Simulation summary

| formula | space group | system | method | remark | result |
|---|---|---|---|---|---|
| α-quartz silicon dioxide | P3_221 | Cu_Si defect, charge 0, spin 3/2, about C2 symmetry, nucleus: O with 1 Si at 1.63 Å and 1 Cu at 1.79 Å, 1.79 Å from the atom with the most spin, mean of 2 alike | DD-PBE0 on HSE06 geometries | - | isotropic hyperfine interaction with the oxygen-17 nucleus -19.5 MHz; uniaxial hyperfine constant b of the oxygen-17 nucleus (A∥ = a + 2b) -19.5 MHz; e²qQ/h for ¹⁷O -8.28 MHz; site spin magnetisation (Voronoi-cell integration) 0.435 electrons |
| α-aluminium oxide | R-3c | (N_O–V_Al) defect complex, charge -1, spin 1/2, about C1 symmetry, nucleus: O with 4 Al at 1.87 to 1.97 Å, 2.78 Å from the atom with the most spin | PBEsol on HSE06 geometries | - | isotropic hyperfine interaction with the oxygen-17 nucleus -7.36 MHz; uniaxial hyperfine constant b of the oxygen-17 nucleus (A∥ = a + 2b) -3.68 MHz; e²qQ/h for ¹⁷O 2.23 MHz; site spin magnetisation (Voronoi-cell integration) 0.021 electrons |
| hafnon (hafnium orthosilicate) | - | H_i defect, charge 0, spin 1/2, about C2 symmetry, nucleus: O with 1 Si at 1.64 Å and 2 Hf at 2.12 to 2.29 Å, 1.92 Å from the atom with the most spin, mean of 2 alike | PBEsol on HSE06 geometries | this charge is never the stable one | isotropic hyperfine interaction with the oxygen-17 nucleus -46.8 MHz; uniaxial hyperfine constant b of the oxygen-17 nucleus (A∥ = a + 2b) -19.4 MHz; e²qQ/h for ¹⁷O -2.33 MHz; site spin magnetisation (Voronoi-cell integration) 0.115 electrons |
| monoclinic zirconium oxide | - | Ti_Zr defect, charge -2, spin 1, about C1 symmetry, nucleus: O with 3 Zr at 2.11 to 2.19 Å and 1 Ti at 2.31 Å, 2.31 Å from the atom with the most spin | HSE06 | - | isotropic hyperfine interaction with the oxygen-17 nucleus 1.68 MHz; uniaxial hyperfine constant b of the oxygen-17 nucleus (A∥ = a + 2b) 0.49 MHz; e²qQ/h for ¹⁷O -0.66 MHz; EFG asymmetry parameter η 0.76; site spin magnetisation (Voronoi-cell integration) 0.026 electrons; s-orbital spin population in the atom's PAW sphere -0.001 electrons |
| ZnO (zinc(II) oxide) | - | V_O defect, charge +1, spin 1/2, about C3v symmetry, nucleus: O with 4 Zn at 1.94 to 1.99 Å, 1.94 Å from the atom with the most spin, mean of 3 alike | PBEsol on HSE06 geometries | this charge is never the stable one | isotropic hyperfine interaction with the oxygen-17 nucleus -15.4 MHz; uniaxial hyperfine constant b of the oxygen-17 nucleus (A∥ = a + 2b) -3.58 MHz; e²qQ/h for ¹⁷O -0.78 MHz; site spin magnetisation (Voronoi-cell integration) 0.025 electrons |
| rutile (titania) | - | V_O defect, charge +1, spin 1/2, about Cs symmetry, nucleus: O with 3 Ti at 1.87 to 2.05 Å, 2.05 Å from the atom with the most spin | HSE06 | the defect's images may have set the spin's place; its structure isn't quite that of the measured centre | isotropic hyperfine interaction with the oxygen-17 nucleus 5.23 MHz; uniaxial hyperfine constant b of the oxygen-17 nucleus (A∥ = a + 2b) -1.89 MHz; e²qQ/h for ¹⁷O 1.82 MHz; EFG asymmetry parameter η 0.30; site spin magnetisation (Voronoi-cell integration) 0.014 electrons; s-orbital spin population in the atom's PAW sphere -0.001 electrons |
| bixbyite indium sesquioxide | Ia-3 | (Si_In–O_i) defect complex, charge 0, spin 1/2, on the In site with 6 O at a mean 2.19 Å, about C1 symmetry, nucleus: O with 3 In at 2.07 to 2.25 Å and 1 O at 2.09 Å, part of the defect and with the most spin | HSE06 | this charge is never the stable one | isotropic hyperfine interaction with the oxygen-17 nucleus -59.7 MHz; uniaxial hyperfine constant b of the oxygen-17 nucleus (A∥ = a + 2b) -110 MHz; e²qQ/h for ¹⁷O -8.49 MHz; EFG asymmetry parameter η 0.31; site spin magnetisation (Voronoi-cell integration) 0.687 electrons; s-orbital spin population in the atom's PAW sphere 0.012 electrons |
| monoclinic hafnium dioxide | - | Mo_i defect, charge -1, spin 1/2, about C1 symmetry, nucleus: O with 3 Hf at 2.12 to 2.17 Å and 1 Mo at 2.14 Å, 2.14 Å from the atom with the most spin | DD-PBE0 on HSE06 geometries | - | isotropic hyperfine interaction with the oxygen-17 nucleus -0.76 MHz; uniaxial hyperfine constant b of the oxygen-17 nucleus (A∥ = a + 2b) -5.07 MHz; e²qQ/h for ¹⁷O 2.24 MHz; site spin magnetisation (Voronoi-cell integration) 0.041 electrons |